First-principles data

When an O atom (bonded to 2 In, 1 Ga and 1 Zn; 3.37 Å from the defect) at an O vacancy with one H 4.3 Å away (charge +1; as H on metal; the missing O was bonded to 2 In and 1 Ga; the metals nearest to the vacant site are Ga at 1.9 Å, In at 2.4 Å, In at 2.9 Å, Zn at 3.3 Å and Zn at 4.0 Å) in amorphous InGaZnO4 of low density (4.75 g/cm³) is calculated with HSE06 on r²SCAN geometries (remark: such values missed their lab check; a learned potential made the glass; the sign means little, as η is near 1), the ¹⁷O quadrupole coupling constant (C_Q) is 0.84 MHz.
When initially bare ZrN(100), after replacing 4.8 N per nm² by 3 Cl each (0.84 nm^2 surface supercell) is calculated with r²SCAN+rVV10 (remark: a rebuilt layer, which a real surface needn't reach), the average Bader charge before modification on lifted surface Zr bonded to 4 added Cl is 1.99 e, the ⟨q_Bader⟩ after modification, lifted surface Zr bonded to 4 added Cl is 2.17 e, the mean intact Zr–N back-bond length prior to modification for a raised surface Zr atom that binds 4 added Cl is 2.293 Å and the d_avg of uncleaved zirconium–nitrogen back bonds once the surface is modified (lifted surface Zr carrying 4 added Cl) is 2.161 Å.
When Al(CH₃CH(CH₂)CH₃)2I adsorbed on Al-terminated D0₂₃-ZrAl₃(110) is calculated with rev-vdW-DF2 (remark: some starts fell apart, so it may be short-lived), the ΔZPE of adsorption is 0 eV, the q_ads (Bader) is -0.95 e, the work function change upon adsorption at one adsorbate per 2.45 nm² is -0.09 eV and the highest unscaled harmonic adsorbate frequency ω_max is 3002 1/cm.
We ran r²SCAN+rVV10 on the reaction F(g) → F(surface) on Si(111) bearing one F per top Si atom, following adsorption of 10.4 F per nm² (1.15 nm^2 surface supercell) (remark: this method missed its lab check on metals; a rebuilt layer, which a real surface needn't reach) and found that its average reaction energy from zero to this coverage is -4.95 eV.
We ran r2SCAN meta-GGA on the As_Ga–S_As complex in zinc-blende GaAs (charge +1, atom: Ga with 1 S at 2.36 Å and 3 As at 2.42 to 2.46 Å, 2.4 Å from the defect) and found that its net Bader charge on Ga in the ground state is 0.78 e and its Bader charge difference Δq of Ga (defective minus pristine crystal) is 0.11 e.
When the Si_Hf–Oᵢ complex in ordered Hf₀.₅Zr₀.₅O₂ (#7) (polar orthorhombic phase, Hf and Zr in alternate (001) planes, charge -1, spin 1/2, about C1 symmetry, nucleus: O with 1 O at 1.98 Å, 1 Hf at 2.04 Å and 2 Zr at 2.16 to 2.20 Å, 1.98 Å from the atom with the most spin) is calculated with HSE06 hybrid DFT (remark: this charge is never the stable one), the isotropic ¹⁷O hyperfine constant A_iso is -64.0 MHz, the anisotropic ¹⁷O hyperfine coupling constant b (A∥ = a + 2b) is -76.9 MHz, the ¹⁷O quadrupolar coupling constant C_Q is -6.53 MHz, the EFG asymmetry parameter η is 0.26, the Voronoi spin population of the atom is 0.466 electrons and the integrated s spin density inside the atomic PAW sphere is 0.011 electrons.
We ran r²SCAN+rVV10 on polar orthorhombic (Pca21) ZrO2 with Sn on 6.25% of the cation sites ((001) film at +2% biaxial strain, one quasi-random Zr30Sn2O64 cell, uniform polarization reversal with the polar and spacer layers swapping roles) (remark: not checked against measurements; the path passes a structure below both polar states) and found that its activation barrier for ferroelectric switching is 12.4 meV per formula unit.
When antipolar orthorhombic (Pbca) Hf0.5Zr0.5O2 with Sr on 3.12% of the cation sites and compensating vacancies on 1.56% of the O sites (clamped to the polar phase's (111) plane at +1% biaxial strain, in its own lowest orientation, one quasi-random Zr16Hf15SrO63 cell) is calculated with DFT (PBEsol) (remark: not checked against measurements), the smallest of the three pseudocubic lattice parameters is 5.051 Å, the intermediate pseudo-cubic cell parameter is 5.104 Å and the max(a_pc, b_pc, c_pc) is 5.272 Å.
We ran r²SCAN ΔSCF on an In atom (with a share of the trapped electrons; neighbours O at 2.12, 2.13, 2.15 and 2.36 Å; nearest metal In at 2.90 Å; 1.72 Å from the defect) at an O vacancy holding one H (charge -1; as H on metal; the missing O was bonded to 4 In; nearest metals In at 1.7 Å, In at 1.8 Å, In at 2.2 Å, In at 2.4 Å and Zn at 3.2 Å) in amorphous In-Ga-Zn oxide (In:Ga:Zn = 5:1:3) (remark: not checked against measurements; a learned potential made the glass; it may ionize in a larger cell; metals trap two of the electrons, and in HSE06 such forms are almost never as stable as charge +1; without the cell's charged background, about 0.2 eV higher per unit of positive charge) and found that its XPS chemical shift ΔE_b of the In 3d level relative to its mean in the defect-free film is -0.36 eV.
When HCOOH* decomposition to COOH* + H* over Ir(111) in the presence of coadsorbed ethylcyclopentadienyl (EtCp) at 1.9 nm⁻² (cell cross-section 1.61 nm^2) is calculated with RPBE//rev-vdW-DF2 (remark: it binds differently on the clean surface; the clean surface's cell may differ in width), the difference in gas-referenced transition-state energy between the covered and clean surfaces (covered − clean) is 0.22 eV.
When the reaction NH3* + Br* → NH2* + HBr* on Sc/Si-terminated ScSi(010) (axes c < a < b) is calculated with harmonic transition-state theory on rev-vdW-DF2 (remark: this method missed its lab check on barriers), the log10 k_b (s⁻¹ per site, unit coverages) at 300 °C is 7.3.
We ran optB88-vdW on rev-vdW-DF2 geometries on an ordered monolayer of the thiol C12H26S (R-SH → RS* + ½ H2, R = dodecyl) on adsorbate-free Nb(110) surface (packing density 5.21 molecules/nm², 2 per supercell) (remark: not checked against measurements; noisy by about 0.05 eV) and found that its work function of the surface without the monolayer is 4.70 eV.
We ran r²SCAN molecular dynamics on the recoil ejection of Zn from the surface of fluorinated wurtzite ZnO(0001), with 5.6 bridging F per nm² (kick along the outward normal to the Zn atom, which has 3 Zn-O and 2 Zn-F bonds to the surface and lies 1.10 Å below the highest atom, 1.08 nm² cell at 0 K, one trajectory after a recoil of 5.727 eV, the departing fragment being the kicked atoms with any ligands that hung on them, less any that have broken away) and found that its maximum decelerating force on the outgoing fragment is 3.38 eV/Å and its Δz of the departing fragment at the maximum restoring force is 0.84 Å.
When a single Ta adatom on monolayer WSe2 under 1.5% of biaxial tension is calculated with r²SCAN+rVV10, the shortest adatom–Se bond length at the saddle point of the hop with the lowest activation energy is 2.55 Å, the adatom z coordinate at the saddle point of the easiest hop, with the clean surface's topmost atom at z = 0 is 1.85 Å, the Bader charge at the saddle point of the lowest-barrier hop is 0.61 e and the absolute value of the Hirshfeld-projected spin moment on the adatom, easiest-hop TS is 3.49 μB.
When the S_P–V_In complex in zinc-blende InP (#216) (charge -2, atom: P with 3 In at 2.52 to 2.53 Å, 2.2 Å from the defect) is calculated with r²SCAN ΔSCF (remark: such values missed their lab check, which had only other elements; one k-point can split like atoms by about 0.3 eV), the P 2p core-electron binding energy shift (ΔCEBE) relative to the pristine lattice is -1.02 eV, the P 2p initial-state CLS vs. defect-free bulk is -0.99 eV and the core-hole screening component of the phosphorus 2p XPS chemical shift vs. the defect-free crystal is -0.03 eV.
When an ordered monolayer of the phosphonic acid C10H6F17O3P (R-PO(OH)2 → RPO3H* + ½ H2, R = 1H,1H,2H,2H-perfluorodecyl) on bare Re(0001) (3.05 molecules per nm², 1 per cell) is calculated with rev-vdW-DF2 (remark: this kind of calculation missed its lab check; such changes were mostly too negative), the WF shift vs. uncoated substrate is -0.50 eV.